Calculated properties

[r2SCAN+SOC] orthorhombic HfTi2C (hafnium titanium carbide) (space group #65): volume = 15.6 Å^3/atom
[HSE06] Ca3Mg2Al7 intermetallic, (100) film, approximately 14 Å thick, indexed in the ordered unit cell, with Cd on the outermost Al sites: calculated E_g = 0.00 eV
[r2SCAN+rVV10] monoclinic Mn2Ta2O7 (manganese tantalum oxide) (space group #12), (010)-oriented surface, 8.9 Å thick film (remark: not the ground state): EA = 2.98 eV
[r2SCAN] tetragonal VNi2Ga intermetallic (space group #139), (100)-oriented surface, 7.8 Å thick film: DOS near E_F (about ±0.2 eV) = 0.927 states/eV per atom
[LDA] Ba3Sr3Sn2Te8 (space group Pm) (remark: doubtful: it includes the strain energy of another functional's geometry): ΔE_mix vs. Pmm2 Ba3SnTe4 and Pmm2 Sr3SnTe4 = 16.71 meV atom⁻¹
[r2SCAN] orthorhombic HfSnO4 (hafnium tin oxide) (space group #30) (remark: doubtful): harmonic mean of the directional hole effective masses = 2.453 m_e
[PBEsol] monoclinic ordered In0.25Al0.75N (space group #6), oxygen incorporated on the nitrogen sublattice (O_N) (site 2 of 8), 1 out of 16 (remark: doubtful: the moment doesn't fit the electron count, so bands are partly filled on this k-mesh): total spin moment m_s of the cell = 0.634 μB, largest on-site spin moment = 0.066 μB
[r2SCAN] orthorhombic MnFe4B2P (space group #69), selenium incorporated on the phosphorus sublattice (Se_P), 1 out of 4: DOS near E_F (about ±0.4 eV) = 0.528 states/eV per atom, spin polarization ratio near the Fermi energy = -23.20 %, total spin moment m_s of the cell = 45.59 μB, largest on-site spin moment = 2.885 μB